First-principles data

Task: estimate the r²SCAN result for a neutral Sc monovacancy in Sc3Ni20B6 (#225) (site 4a at 0 0 0, Sc-rich).
Answer: energy of formation 2.8 eV

Q: What does r²SCAN give for a neutral Co vacancy in FeCo2Ge2 (Pmma) (site 2f at 0.25 0.5 0.17, Co-rich)?
A: The energy of formation is 0.5 eV.

Q: What does r2SCAN+U give for a neutral O monovacancy in spinel Co3O4 (O-rich)?
A: The energy of formation is 4.6 eV.

Q: What does r²SCAN give for a neutral Zr vacancy in Zr2Co21B6 (Fm-3m) (Zr-rich)?
A: The energy of formation is 3.0 eV.